Computed values

Crystal & Space group & Theory & Result \\
\hline
CrO₄Zn₂ & Fd3̄m & r²SCAN+U & atomic volume 10 Å³ per atom \\
MoO₅Zn₃ & P3 & r2SCAN & E_f -1.7 eV atom⁻¹ \\